{"compound": "the aqueous cleavage of the Si-O bond of Si(CH3)(OH)2-OSi(OH)3 (a cluster model of a low-k organosilicate) by F⁻", "system": "3 further explicit waters, etchant at 1 mol/L, associative path", "method": "PBE0-D3(BJ)/SMD//B3LYP-D4", "remark": "this method missed its lab check", "G_rel of the reactant complex (RC) at 25 °C, with the infinitely separated reactants set to zero [kJ mol⁻¹]": -4.1, "Gibbs free energy of the first transition state (Si-F bond formation) relative to the separated reactants at 25 °C [kJ mol⁻¹]": 49.9, "ΔG of the adduct intermediate with respect to the separate reactants at 25 °C [kJ mol⁻¹]": 36.7, "Gibbs energy at 25 °C of the second transition state, where the silicon–oxygen bond breaks, referenced to infinitely separated reactants [kJ mol⁻¹]": 63.8, "G(product complex) − G(separated reactants) at 25 °C [kJ mol⁻¹]": 29.3}
{"compound": "H3PO4-mediated Si–N bond scission by water at the Si(NH2)2-NH unit of the Si(NH2)2NH(SiH2NH)2 ring (silicon nitride cluster model, aqueous phase)", "system": "extra explicit waters: 3, etchant: 1 M, mechanism: associative", "method": "ωB97M-V/C-PCM//B3LYP-D4", "remark": "this method missed its lab check", "G_rel of the reactant complex (RC) at 25 °C, with the infinitely separated reactants set to zero [kJ mol⁻¹]": -9.5, "Gibbs free energy of the first transition state (Si-O bond formation) relative to the separated reactants at 25 °C [kJ mol⁻¹]": 44.0, "free energy of intermediate 1 (adduct) at 25 °C with respect to the separated reactants [kJ mol⁻¹]": 23.5, "G_rel of intermediate 2 (adduct, 25 °C, reference: reactants at infinite separation) [kJ mol⁻¹]": -17.5, "Gibbs energy ΔG of transition state 3 (hydrogen transfer step) with respect to infinitely separated reactants at 25 °C [kJ mol⁻¹]": 13.8, "relative Gibbs energy of intermediate 3 (adduct, 25 °C, separated reactants = 0) [kJ mol⁻¹]": -4.6}
{"compound": "splitting of the germanium–hydrogen bond of Ge(SiH3)2(OH)–H (a cluster mimicking SiGe) by the OH⁻ anion in water", "system": "extra explicit waters: 3, etchant: 1 M, mechanism: associative", "method": "PBE0-D3(BJ)/SMD//B3LYP-D4", "remark": "this method missed its lab check", "G_rel of the reactant complex (RC) at 25 °C, with the infinitely separated reactants set to zero [kJ mol⁻¹]": 7.0, "Gibbs energy of activation for TS1 measured from the separated reactants (Ge-O formation and H transfer, 25 °C) [kJ mol⁻¹]": 36.1, "free energy of intermediate 1 (adduct) at 25 °C with respect to the separated reactants [kJ mol⁻¹]": 36.3, "relative Gibbs energy ΔG of INT2 (bond cleaved, incoming group bound to the central atom, 25 °C, separated reactants as zero) [kJ mol⁻¹]": 88.9, "Gibbs energy ΔG of transition state 3 (hydrogen transfer step) with respect to infinitely separated reactants at 25 °C [kJ mol⁻¹]": 87.4, "G(product complex) − G(separated reactants) at 25 °C [kJ mol⁻¹]": 9.8}
{"compound": "scission of the Si-N bond of Si(NH2)2(OH)-NHSiH3 (a Si3N4 model cluster) by NH2O⁻ in aqueous solution", "system": "extra explicit waters: 3, etchant: 1 M, mechanism: associative", "method": "ωB97M-V/C-PCM//B3LYP-D4", "remark": "this method missed its lab check", "G_rel of the reactant complex (RC) at 25 °C, with the infinitely separated reactants set to zero [kJ mol⁻¹]": -14.0, "Gibbs free energy of the first transition state (Si-O bond formation) relative to the separated reactants at 25 °C [kJ mol⁻¹]": 36.6, "free energy of intermediate 1 (adduct) at 25 °C with respect to the separated reactants [kJ mol⁻¹]": 14.1, "TS2 free energy referenced to the free reactants (H-transfer step, T = 25 °C) [kJ mol⁻¹]": 51.0, "G_rel of intermediate 2 (adduct, 25 °C, reference: reactants at infinite separation) [kJ mol⁻¹]": 46.4, "G(product complex) − G(separated reactants) at 25 °C [kJ mol⁻¹]": -26.1}
{"compound": "the aqueous cleavage of the Si-Ge bond of SiHF2-GeH3 (a cluster model of SiGe) by OH⁻", "system": "3 further explicit waters, etchant at 1 mol/L, associative path", "method": "DLPNO-CCSD(T)/CBS//B3LYP-D4 plus ωB97M-V/SMD solvation", "remark": "this method missed its lab check", "G_rel of the reactant complex (RC) at 25 °C, with the infinitely separated reactants set to zero [kJ mol⁻¹]": 37.7, "free energy of intermediate 1 (adduct) at 25 °C with respect to the separated reactants [kJ mol⁻¹]": -51.3, "Gibbs energy at 25 °C of the second transition state, where the silicon–germanium bond breaks, referenced to infinitely separated reactants [kJ mol⁻¹]": -28.0, "relative Gibbs energy ΔG of INT2 (bond cleaved, incoming group bound to the central atom, 25 °C, separated reactants as zero) [kJ mol⁻¹]": -47.6, "Gibbs energy ΔG of transition state 3 (hydrogen transfer step) with respect to infinitely separated reactants at 25 °C [kJ mol⁻¹]": -47.6, "G(product complex) − G(separated reactants) at 25 °C [kJ mol⁻¹]": -154.0}
{"compound": "the aqueous cleavage of the Si-N bond of Si(OH)3-NHSiH3 (a cluster model of silicon nitride) by HF with H3O⁺", "system": "3 further explicit waters, etchant at 1 mol/L, its parts already together, associative path", "method": "DLPNO-CCSD(T)/CBS//B3LYP-D4 plus ωB97M-V/SMD solvation", "remark": "this method missed its lab check", "G_rel of the reactant complex (RC) at 25 °C, with the infinitely separated reactants set to zero [kJ mol⁻¹]": 14.7, "Gibbs energy of activation for TS1 measured from the separated reactants (Si-F formation and H transfer, 25 °C) [kJ mol⁻¹]": 32.3, "ΔG of the adduct intermediate with respect to the separate reactants at 25 °C [kJ mol⁻¹]": -19.6, "Gibbs energy at 25 °C of the second transition state, where the silicon–nitrogen bond breaks, referenced to infinitely separated reactants [kJ mol⁻¹]": -5.4, "G(product complex) − G(separated reactants) at 25 °C [kJ mol⁻¹]": -68.8}
{"compound": "Ga–O bond cleavage in GaF2(H2O)-OGa(OH)2(H2O) (a cluster model of Ga2O3) by HF in aqueous solution", "system": "3 added explicit waters, c(etchant) = 1 mol/L, via initial addition of the new group to the metal", "method": "LC-ωPBE-D3(BJ)/SMD//B3LYP-D4", "remark": "this method missed its lab check; includes the metal's uptake of water; the metal may hold too few waters; forms with a further bridge, which can be much lower, were left out", "G_rel of the reactant complex (RC) at 25 °C, with the infinitely separated reactants set to zero [kJ mol⁻¹]": -7.1, "Gibbs energy of activation for TS1 measured from the separated reactants (Ga-F formation and H transfer, 25 °C) [kJ mol⁻¹]": 1.3, "ΔG(separated reactants → intermediate) at 25 °C, with the bond still intact and a new ligand other than water on the metal [kJ mol⁻¹]": -18.8, "Gibbs energy at 25 °C of the second transition state, where the gallium–oxygen bond breaks, referenced to infinitely separated reactants [kJ mol⁻¹]": 3.0, "G(product complex) − G(separated reactants) at 25 °C [kJ mol⁻¹]": -15.1}
{"compound": "the aqueous cleavage of the Ga-Sb bond of Ga(OH)2(H2O)-SbH2 (a cluster model of GaSb) by water", "system": "3 further explicit waters, in pure water, hydrolysis", "method": "LC-ωPBE-D3(BJ)/SMD//B3LYP-D4", "remark": "this method missed its lab check; includes the metal's uptake of water; the metal may hold too few waters", "G_rel of the reactant complex (RC) at 25 °C, with the infinitely separated reactants set to zero [kJ mol⁻¹]": -3.2, "Gibbs energy at 25 °C of the hydrogen-transfer transition state TS1 with respect to the infinitely separated reactants [kJ mol⁻¹]": 84.3, "ΔG(separated reactants → intermediate) at 25 °C (bond intact, no new groups on the metal other than aqua ligands) [kJ mol⁻¹]": 36.5, "Gibbs energy of the second transition state relative to the separated reactants (Ga-O forms and Ga-Sb breaks, 25 °C) [kJ/mol]": 49.4, "G(product complex) − G(separated reactants) at 25 °C [kJ mol⁻¹]": 3.7}
{"compound": "aqueous-phase Si–N bond scission via acidic hydrolysis with H3O⁺ at the Si(OH)2-NH site of a Si(OH)2NH(SiH2NH) ring cluster representing silicon nitride", "system": "extra explicit waters: 3, etchant: 1 M, mechanism: associative", "method": "LC-ωPBE-D3(BJ)/SMD//B3LYP-D4", "remark": "this method missed its lab check", "G_rel of the reactant complex (RC) at 25 °C, with the infinitely separated reactants set to zero [kJ mol⁻¹]": 1.8, "Gibbs free energy of the first transition state (Si-O bond formation) relative to the separated reactants at 25 °C [kJ mol⁻¹]": 8.9, "free energy of intermediate 1 (adduct) at 25 °C with respect to the separated reactants [kJ mol⁻¹]": -29.4, "G_rel of intermediate 2 (adduct, 25 °C, reference: reactants at infinite separation) [kJ mol⁻¹]": -26.1, "G(product complex) − G(separated reactants) at 25 °C [kJ mol⁻¹]": -107.5}
{"compound": "wet-etch step in which aqueous H2O2 breaks the Ge-O bond of the GeO2 cluster model Ge(OH)3-OGe(OH)3 while keeping its own O-O bond", "system": "extra explicit waters: 3, etchant: 1 M, mechanism: associative", "method": "ωB97M-V/C-PCM//B3LYP-D4", "remark": "this method missed its lab check", "G_rel of the reactant complex (RC) at 25 °C, with the infinitely separated reactants set to zero [kJ mol⁻¹]": 15.6, "free energy of intermediate 1 (adduct) at 25 °C with respect to the separated reactants [kJ mol⁻¹]": 47.7, "G_rel of intermediate 2 (adduct, 25 °C, reference: reactants at infinite separation) [kJ mol⁻¹]": 39.8, "G(TS3, Ge-O breaking) − ΣG(isolated reactants) at 25 °C [kJ mol⁻¹]": 35.5, "G(product complex) − G(separated reactants) at 25 °C [kJ mol⁻¹]": 37.2}
{"compound": "aqueous reaction SiF3-NHSiH3 + HF + CH3COOH (Si–N cleavage, silicon nitride cluster model)", "system": "extra explicit H2O: 3, etchant: 1 mol/L, preassociated, mechanism: associative", "method": "LC-ωPBE-D3(BJ)/SMD//B3LYP-D4", "remark": "this method missed its lab check", "G_rel of the reactant complex (RC) at 25 °C, with the infinitely separated reactants set to zero [kJ mol⁻¹]": 22.2, "Gibbs energy of activation for TS1 measured from the separated reactants (Si-F formation and H transfer, 25 °C) [kJ mol⁻¹]": 33.0, "free energy of intermediate 1 (adduct) at 25 °C with respect to the separated reactants [kJ mol⁻¹]": 1.3, "Gibbs energy ΔG at 25 °C of transition state 2 (2 hydrogen transfers) referenced to infinitely separated reactants [kJ mol⁻¹]": 6.8, "G_rel of intermediate 2 (adduct, 25 °C, reference: reactants at infinite separation) [kJ mol⁻¹]": -23.7, "Gibbs energy ΔG of transition state 3 (silicon–oxygen bond formation) at 25 °C with respect to the reactants at infinite separation [kJ mol⁻¹]": -14.1}
{"compound": "SiH2(OH)–OSiH3 + H3PO4 reaction in water (Si–O cleavage, cluster model of hydrogen silsesquioxane)", "system": "extra explicit waters: 3, etchant: 1 M, mechanism: associative", "method": "ωB97M-V/C-PCM//B3LYP-D4", "remark": "this method missed its lab check", "G_rel of the reactant complex (RC) at 25 °C, with the infinitely separated reactants set to zero [kJ mol⁻¹]": 23.1, "Gibbs free energy of the first transition state (Si-O bond formation) relative to the separated reactants at 25 °C [kJ mol⁻¹]": 60.0, "ΔG of the adduct intermediate with respect to the separate reactants at 25 °C [kJ mol⁻¹]": 55.4, "relative Gibbs energy of TS2 (Si-O cleavage and H transfer, 25 °C, separated reactants = 0) [kJ mol⁻¹]": 61.6, "G(product complex) − G(separated reactants) at 25 °C [kJ mol⁻¹]": 37.8}
{"compound": "H3O⁺-assisted hydrolytic cleavage of the Ge–O linkage of Ge(OH)3-OSi(OH)3 (a molecular model of SiGe oxide) in water", "system": "extra explicit waters: 3, etchant: 1 M, mechanism: associative", "method": "ωB97M-V/SMD//B3LYP-D4", "remark": "this method missed its lab check; probably too high, as the hydronium must stay beside the bond", "G_rel of the reactant complex (RC) at 25 °C, with the infinitely separated reactants set to zero [kJ mol⁻¹]": 23.6, "free energy of intermediate 1 (adduct) at 25 °C with respect to the separated reactants [kJ mol⁻¹]": 46.2, "G_rel of intermediate 2 (adduct, 25 °C, reference: reactants at infinite separation) [kJ mol⁻¹]": 63.6, "G(product complex) − G(separated reactants) at 25 °C [kJ mol⁻¹]": 39.2}
{"compound": "aqueous cleavage of the Si-O bond of SiH-O at a corner of the cage Si4O6, whose other corners bear H (a cluster model of hydrogen silsesquioxane) by water (helped by H3PO4)", "system": "extra explicit waters: 3, etchant: 1 M, mechanism: associative", "method": "r2SCAN-D4/SMD//B3LYP-D4", "remark": "this method missed its lab check", "G_rel of the reactant complex (RC) at 25 °C, with the infinitely separated reactants set to zero [kJ mol⁻¹]": 28.0, "Gibbs free energy of the first transition state (Si-O bond formation) relative to the separated reactants at 25 °C [kJ mol⁻¹]": 34.5, "free energy of intermediate 1 (adduct) at 25 °C with respect to the separated reactants [kJ mol⁻¹]": 21.4, "ΔG_TS2 relative to the free reactants (Si-O bond forming, T = 25 °C) [kJ mol⁻¹]": 48.8, "G_rel of intermediate 2 (adduct, 25 °C, reference: reactants at infinite separation) [kJ mol⁻¹]": 37.9, "G(TS3, Si-O breaking) − ΣG(isolated reactants) at 25 °C [kJ mol⁻¹]": 52.6}
{"compound": "the aqueous cleavage of the Ge-Si bond of Ge(SiH3)(OH)2-SiH3 (a cluster model of SiGe) by HF2⁻", "system": "no further explicit waters, etchant at 1 mol/L, associative path", "method": "LC-ωPBE-D3(BJ)/SMD//B3LYP-D4", "remark": "this method missed its lab check; with so few waters the separated reactants lie too high, so the etchant seems too reactive", "G_rel of the reactant complex (RC) at 25 °C, with the infinitely separated reactants set to zero [kJ mol⁻¹]": 8.5, "Gibbs free energy of the first transition state (Ge-F bond formation) relative to the separated reactants at 25 °C [kJ mol⁻¹]": 54.0, "free energy of intermediate 1 (adduct) at 25 °C with respect to the separated reactants [kJ mol⁻¹]": 29.8, "Gibbs energy at 25 °C of the second transition state, where the germanium–silicon bond breaks, referenced to infinitely separated reactants [kJ mol⁻¹]": 136.6, "relative Gibbs energy ΔG of INT2 (bond cleaved, incoming group bound to the central atom, 25 °C, separated reactants as zero) [kJ mol⁻¹]": 127.8, "ΔG(separated reactants → TS3) at 25 °C with 2 H transfers in TS3 [kJ mol⁻¹]": 124.4}
{"compound": "scission of the Si-N bond of Si(NH2)(OH)2-N(SiH3)2 (a Si3N4 model cluster) by HF2⁻ in aqueous solution", "system": "extra explicit waters: 3, etchant: 1 M, mechanism: associative", "method": "LC-ωPBE-D3(BJ)/SMD//B3LYP-D4", "remark": "this method missed its lab check", "G_rel of the reactant complex (RC) at 25 °C, with the infinitely separated reactants set to zero [kJ mol⁻¹]": 8.7, "Gibbs free energy of the first transition state (Si-F bond formation) relative to the separated reactants at 25 °C [kJ mol⁻¹]": 40.6, "free energy of intermediate 1 (adduct) at 25 °C with respect to the separated reactants [kJ mol⁻¹]": -5.4, "ΔG_TS2 relative to the free reactants (Si-F bond forming, T = 25 °C) [kJ mol⁻¹]": 22.8, "G_rel of intermediate 2 (adduct, 25 °C, reference: reactants at infinite separation) [kJ mol⁻¹]": -15.7, "relative Gibbs energy of intermediate 3 (adduct, 25 °C, separated reactants = 0) [kJ mol⁻¹]": 39.7}